Simulation summary

crystal; theory; remark; thermal conductivity at 300 K from Allen-Feldman theory [W m-1 K-1]; 300 K thermal diffusivity [mm²/s]
amorphous B45Si32N23 at 2.459 g/cm³; r2SCAN+rVV10; "a learned potential made the glass; the alloy has partly unmixed; this method failed its lab check; its conductivities tend to be low"; 0.978; 0.473
silicon yttrium oxynitride glass (Y/(Si+Y) = 0.23, N/(N+O) = 0.17); r2SCAN+rVV10; "a learned potential made the glass; this method failed its lab check; its conductivities tend to be low"; 0.812; 0.414
Hf0.54Si0.24Ti0.11Zr0.11O2 glass; r2SCAN+rVV10; "a learned potential made the glass; this method failed its lab check; its conductivities tend to be low"; 0.757; 0.316
Ge0.16Sb0.13Se0.71 glass; r2SCAN+rVV10; "a learned potential made the glass; this method failed its lab check; its conductivities tend to be low"; 0.143; 0.111
silicon barium oxynitride glass (Ba/(Si+Ba) = 0.05, N/(N+O) = 0.19); r2SCAN+rVV10; "a learned potential made the glass; this method failed its lab check; its conductivities tend to be low"; 0.851; 0.494
amorphous Hf75Ti16Sr9 oxide; r2SCAN+rVV10; "a learned potential made the glass; this method failed its lab check; its conductivities tend to be low"; 0.810; 0.324
Ti0.8Nb0.2O2.1 glass; r2SCAN+rVV10; "a learned potential made the glass; this method failed its lab check; its conductivities tend to be low"; 1.14; 0.443
amorphous Hf62Ta22Si16 oxide; r2SCAN+rVV10; "a learned potential made the glass; this method failed its lab check; its conductivities tend to be low"; 0.732; 0.307
amorphous Ta56Sc44 oxide; r2SCAN+rVV10; "a learned potential made the glass; this method failed its lab check; its conductivities tend to be low"; 0.839; 0.348
Ge0.2Sb0.38Te0.23Se0.19 glass; r2SCAN+rVV10; "a learned potential made the glass; this method failed its lab check; its conductivities tend to be low"; 0.157; 0.122
Ge-S glass (50 at.% S, balance Ge); r2SCAN+rVV10; "a learned potential made the glass; this method failed its lab check; its conductivities tend to be low"; 0.256; 0.160
amorphous Hf76Al12Zr12 oxide; r2SCAN+rVV10; "a learned potential made the glass; this method failed its lab check; its conductivities tend to be low"; 0.879; 0.340
amorphous Sn71Ga16Zn13 oxide; r2SCAN+rVV10; "a learned potential made the glass; this method failed its lab check; its conductivities tend to be low"; 0.803; 0.325
amorphous Zn60Si20W20 oxide; r2SCAN+rVV10; "a learned potential made the glass; this method failed its lab check; its conductivities tend to be low"; 0.599; 0.257
Al0.75Ge0.2Zr0.05O1.63 glass; r2SCAN+rVV10; "a learned potential made the glass; this method failed its lab check; its conductivities tend to be low"; 1.19; 0.485
Ge0.29Se0.46S0.25 glass; r2SCAN+rVV10; "a learned potential made the glass; this method failed its lab check; its conductivities tend to be low"; 0.144; 0.114